First-principles data

NiAuSe2 (R-3m)
functional: r²SCAN
λ at the reflectance dip: 440 nm
reflectance at the dip minimum: 31 %